Simulation summary

[DFT (r2SCAN)] VAl3 [I4/mmm], D022 structure, in shear on (001) along [010], other stresses relaxed (remark: past the first instability in r2SCAN): strain normal to the plane (at 24.5% shear strain) = 4.3 %, strain normal to the plane (at 26.8% shear strain) = 4.9 %, strain normal to the plane (at 28% shear strain) = 5.3 %, strain normal to the plane (at 29.8% shear strain) = 5.9 %
[DFT (r2SCAN)] 2H-MoS₂, H-vacancy pair (Hᵢ–V_{S}), 2H polytype, at the measured lattice, charge -1, C3v symmetry, local vibrational mode: the highest of 2: isotope shift of the harmonic wavenumber (D in place of the defect's H) = -324.6 cm-1, harmonic H/D wavenumber ratio (D in place of the defect's H) = 1.409
[PBEsol on HSE06 geometries] bixbyite In2O3 [Ia-3], As on O's site, charge +2, spin 1/2, about C1 symmetry, nucleus: O with 1 As at 1.79 Å and 2 In at 2.23 to 2.24 Å, 1.79 Å from the atom with the most spin (remark: this charge is never the stable one): isotropic ¹⁷O hyperfine coupling a = -5.10 MHz, axial ¹⁷O hyperfine coupling b (A∥ = a + 2b) = -14.3 MHz, quadrupole coupling eQVzz/h of ¹⁷O = -6.38 MHz, net spin on the atom (in its Voronoi cell) = 0.083 electrons
[binary-encounter-Bethe (BEB) theory on G0W0 levels//ωB97X-D3(BJ)] gaseous Al(allyl)2, name: bis(allyl)aluminium (remark: not checked against measurements): total electron-impact ionization cross section at 50 eV = 19.8 Å², total electron-impact ionization cross section at 70 eV = 20.3 Å², total electron-impact ionization cross section at 100 eV = 19.3 Å², total electron-impact ionization cross section at 200 eV = 14.8 Å², total electron-impact ionization cross section at 500 eV = 8.43 Å², total electron-impact ionization cross section at 1000 eV = 5.05 Å²
[DFT (PBEsol)] Ru [P6₃/mmc, hexagonal], As randomly substituted for Ru, 3.1 per 100 lattice sites: density of states at the Fermi level = 0.79 states/(eV atom)
[DD-PBE0 on HSE06 geometries] α-Al2O3 [R-3c], Zr on Al's site next to interstitial H, charge -2, spin 1, about C3 symmetry, nucleus: Al with 1 H at 1.61 Å and 6 O at 1.88 to 2.15 Å, 3.4 Å from the atom with the most spin (remark: the isotropic part lacks core polarization): isotropic ²⁷Al hyperfine coupling a = -5.66 MHz, axial ²⁷Al hyperfine coupling b (A∥ = a + 2b) = -0.08 MHz
[transition-state theory on PBEsol with r2SCAN+rVV10's prefactor] single Co adatom at a close-packed step on the Mo(110) surface (remark: the same calculation in r2SCAN+rVV10 missed its lab check on barriers; functionals disagree on its spin; the prefactor is assumed, and may be tenfold off): rate per path of descending the step by exchange (25 °C) = 0.0041 s⁻¹, rate per path of descending the step by exchange (100 °C) = 3.9 s⁻¹, rate per path of descending the step by exchange (250 °C) = 9400 s⁻¹, rate per path of descending the step by exchange (400 °C) = 710000 s⁻¹
[r2SCAN-D4/SMD//B3LYP-D4] aqueous oxidation of the Si-P bond of SiH2(OH)-PH2 (a cluster model of phosphorus-doped silicon) by H2O2 with F⁻, 3 further explicit waters, etchant at 1 mol/L, its parts already together, multistep oxidation (remark: this method missed its lab check; the change with temperature is unreliable): log10 of the Eyring rate per bond in s⁻¹ (80 °C, 1 mol/L of preassociated etchant) = 4.4
[r2SCAN ΔSCF on HSE06 geometries] heterostructure of SiO₂ on 4H-SiC with (1-100) substrate orientation, C atom (bonded to 3 Si at 1.79 to 1.80 Å; 1.7 Å from the defect's centre; 0.4 Å into the 4H-SiC from the interface) at interstitial H (charge -1; 1.2 Å into the amorphous SiO2 from the interface) in a stack (remark: atoms' shifts narrowly missed their lab check; one small model of the interface; its carriers may lie in a trap of the stack's own; the H stays a proton, with its electrons on the stack's own atoms): core-level C 1s binding-energy shift (relative to the same atom without the defect) = -3.64 eV
[HSE06 on r2SCAN geometries] amorphous gallium zinc oxide with an atomic Ga:Zn ratio of 1:5, O atom (bonded to 4 Zn; 2.93 Å from the defect) at an O vacancy (charge 0; the missing O was bonded to 4 Zn; nearest metals Zn at 1.3 Å, Zn at 1.7 Å, Zn at 1.8 Å, Zn at 2.9 Å and Zn at 3.5 Å) (remark: such values missed their lab check; a learned potential made the glass): quadrupole coupling C_Q of ¹⁷O = 1.10 MHz
[binary-encounter-Bethe (BEB) theory on G0W0 levels//ωB97X-D3(BJ)] gaseous BMe2(OEt), name: ethoxydimethylborane (remark: not checked against measurements): total electron-impact ionization cross section at 100 eV = 15.4 Å², total electron-impact ionization cross section at 200 eV = 12.3 Å², total electron-impact ionization cross section at 500 eV = 7.23 Å², total electron-impact ionization cross section at 1000 eV = 4.39 Å²
[r2SCAN+rVV10] bare Co(0001), reaction Cu(acac)2 → Cu(acac)* + acac* (dissociative adsorption), 0.84 nm² cell (remark: crowded by its periodic images; the saddle covers only a later part of the step): zero-point correction to the activation barrier (from the adsorbed state) = -0.08 eV, zero-point correction to the transition-state energy (relative to the separated reactants) = -0.13 eV
[DFT (PBEsol)] polar orthorhombic (Pca21) HfO2 with Sn on 6.25% of the cation sites, clamped to the polar phase's (001) plane at 0% biaxial strain, in its own lowest orientation, one quasi-random Hf30Sn2O64 cell (remark: not checked against measurements): energy relative to the polar Pca21 film = 0.0 meV per formula unit
[PBE0-D3(BJ)//ωB97X-D3(BJ)] gas-phase protolysis Ru(CH2CHCH2)2(cod) + CH3OH → Ru(CH2CHCH2)(CH3O)(cod) + CH3CHCH2, cod: 1,5-cyclooctadiene (remark: the same calculation in ωB97M-V missed its lab check on transition metals' reaction enthalpies): reaction enthalpy at 298 K = 58.0 kJ/mol
[RPBE + harmonic transition-state theory on rescaled rev-vdW-DF2 geometries and vibrations] out-diffusion of B toward the Al-terminated γ-TiAl(110) surface, indices of the four-atom cell, 1.5 B atoms/nm², from its most stable site 2.15 to 5 Å deep to that up to 2.15 Å deep (remark: not checked against measurements; a whole plane shifted sideways, so it may depend on the slab's size): log10 of the rate constant in s⁻¹ (200 °C) = -7.6, log10 of the rate constant in s⁻¹ (300 °C) = -4.0, log10 of the rate constant in s⁻¹ (400 °C) = -1.4
[rev-vdW-DF2//r2SCAN+rVV10] m-HfO₂(-111) fluorinated to 18.3 F per nm², reaction Hf(CH3COO)* + F* + CH3COOH(g) → Hf(CH3COO)2* + HF(g) at a top Hf atom (originally bonded to 6 F; already out on the surface, 6.3 Å from its lattice site), in a rebuilt form of the surface, 1.31 nm² cell (remark: not checked against measurements; the surface has many rebuilt forms, and lower ones may exist; the surface is metastable, as it has a lower form): reaction energy of the ligand's uptake = -0.20 eV